When the Rh2Ge/β-Ga2O3(100) interface is calculated with r²SCAN, the interface energy is 1.87 J/m². When YNi5 on 4H-SiC(000-1) is calculated with r²SCAN, the interface energy is 1.09 J/m².